{"compound": "Sr3Al2P4", "space_group": "C2/c, No. 15", "system": "missing P atom, Wyck. 8f, x/a = 0.16, y/b = 0.08, z/c = 0.58", "method": "r2SCAN with HSE06 band edges", "ZPL position for hole capture by a center of charge 0 [eV]": 1.48, "reorganization energy for hole capture by the q = 0 defect [eV]": 0.42, "average vibrational quantum for hole capture by a center of charge 0 [meV]": 29, "Huang–Rhys factor S (lower bound, hole capture, q = 0)": 14.4, "classical activation energy for non-radiative capture of a hole by the defect with charge 0 [eV]": 0.67, "emission peak energy for radiative hole capture in charge state 0 [eV]": 1.06}
{"compound": "BaCaIr2Si2", "space_group": "P4mm, No. 99", "method": "r2SCAN+rVV10", "total magnetic moment per atom [μB per atom]": 0.0}
{"compound": "Zn2PN3 (100) surface", "space_group": "Cmc21, No. 36", "system": "outermost layer Zn, subsurface N, from the bulk band edges", "method": "HSE06 hybrid DFT", "IP [eV]": 5.9}
{"compound": "SbO(AsO4)", "space_group": "P212121", "system": "As on Sb's site", "method": "r2SCAN with HSE06 band edges", "unpaired electron number in the q = +1 state": 1, "unpaired electron number in the q = 0 state": 0.00}
{"compound": "Sr5Al2As6 (010) surface", "space_group": "Pbam, No. 55", "system": "outermost layer Sr, subsurface Sr and As, from the bulk band edges", "method": "r2SCAN+rVV10", "electron affinity χ [eV]": 1.4}
{"compound": "SrGeO3 (strontium germanate)", "space_group": "P-1, No. 2", "system": "missing Ge atom, Wyckoff site 2i, x = 0.25, y = 0.79, z = 0.71", "method": "r2SCAN with HSE06 band edges", "(3-/4-) level relative to the valence band maximum [eV]": 4.12, "(3-/4-) level's depth below the conduction band minimum [eV]": 1.13}
{"compound": "SrZnPF (100) surface", "space_group": "P4/nmm, No. 129", "system": "outermost layer SrZnPF, subsurface SrZnPF, from the bulk band edges", "method": "HSE06 hybrid DFT", "electron affinity χ [eV]": 2.4}
{"compound": "Sc2Se3 (scandium(III) selenide)", "space_group": "Fddd, No. 70", "system": "Al on the Sc site, 16g site at (0.12, 0.12, 0.04), under growth conditions most favorable to the defect", "method": "r2SCAN with HSE06 band edges", "defect formation energy at the valence band maximum (q = 0) [eV]": 0.54}
{"compound": "Cu2Fe2Ge4O13 (100) surface", "space_group": "P21/m, No. 11", "system": "outermost layer O, subsurface half a plane of Ge, 2 O, half a plane of Ge, half a plane of Ge and Ge, from the bulk band edges", "method": "HSE06 hybrid DFT", "electron affinity χ [eV]": 4.8}
{"compound": "YCoGe (100) surface", "space_group": "Pnma, No. 62", "system": "outermost layer Y, subsurface Co", "method": "r2SCAN meta-GGA", "local moment on the cobalt atoms nearest the surface [μB]": 1.08}
{"compound": "MnPS3 (manganese phosphorus trisulfide)", "space_group": "C2/m, No. 12", "system": "(11-2) facet, outermost layer S (out of PS), subsurface S, Mn, P (out of PS) and S", "method": "r2SCAN+rVV10", "local moment on the manganese atoms nearest the surface [μB]": 4.23}
{"compound": "Au3SbS3", "space_group": "R3c, No. 161", "system": "Cl on the S site", "method": "HSE06 hybrid DFT", "(1+/0) level relative to the valence band maximum [eV]": 1.23, "(1+/0) level's depth below the conduction band minimum [eV]": 0.78, "(0/1-) level relative to the valence band maximum [eV]": 1.75, "(0/1-) level's depth below the conduction band minimum [eV]": 0.25}
{"compound": "HfZrAu (001) surface", "space_group": "I4mm, No. 107", "system": "outermost layer half a plane of Au, subsurface Hf", "method": "r2SCAN meta-GGA", "WF [eV]": 4.6}
{"compound": "GaAs (gallium arsenide)", "system": "Sb on the Ga site", "method": "r2SCAN with HSE06 band edges", "(2+/1+) level relative to the valence band maximum [eV]": 0.62, "(2+/1+) level's depth below the conduction band minimum [eV]": 0.73, "(1+/0) level relative to the valence band maximum [eV]": 1.04, "(1+/0) level's depth below the conduction band minimum [eV]": 0.31}
{"compound": "CaFe2O4", "space_group": "Pnma", "system": "(001) surface, ending in O over O and Ca", "method": "r2SCAN+U", "local moment on the iron atoms nearest the surface [μB]": 3.88}
{"compound": "chalcopyrite Ga0.5Al0.5P (110) surface", "system": "outermost layer GaAlP2, subsurface GaAlP2, from the bulk band edges", "method": "r2SCAN meta-GGA", "electron affinity χ [eV]": 3.8}